{"compound": "GeIBr", "space_group": "P3m1", "method": "HSE06 with spin-orbit coupling where it matters, averaged at 300 K", "direction-averaged hole mass from HSE06 [m_e]": 1.18}
{"compound": "Zn5Se4S", "space_group": "P3m1", "method": "HSE06 with spin-orbit coupling where it matters, averaged at 300 K, over all directions", "direction-averaged hole mass from HSE06 [m_e]": 0.65}
{"compound": "Ba3Ga3TaSi2O14", "space_group": "P321", "system": "carriers: holes", "method": "HSE06 with spin-orbit coupling where it matters, averaged at 300 K, over all directions", "direction-averaged hole mass from HSE06 [m_e]": 4.80}
{"compound": "olivine-type Ca2GeS4", "method": "HSE06 with spin-orbit coupling where it matters, averaged at 300 K, over all directions", "direction-averaged hole mass from HSE06 [m_e]": 1.89}
{"compound": "GaAl3N4", "space_group": "Pm", "method": "HSE06 with spin-orbit coupling where it matters, averaged at 300 K, over all directions", "direction-averaged hole mass from HSE06 [m_e]": 1.76}
{"compound": "Cd3SbI2Cl", "space_group": "Pm", "method": "HSE06 with spin-orbit coupling where it matters, averaged at 300 K", "direction-averaged hole mass from HSE06 [m_e]": 0.37}
{"compound": "In2TeS4", "space_group": "I4/m", "method": "HSE06 with spin-orbit coupling where it matters, averaged at 300 K, over all directions", "direction-averaged hole mass from HSE06 [m_e]": 2.81}
{"compound": "CaSc2O4 (calcium scandate)", "space_group": "Cmce", "method": "HSE06 with spin-orbit coupling where it matters, averaged at 300 K, over all directions", "direction-averaged hole mass from HSE06 [m_e]": 1.99}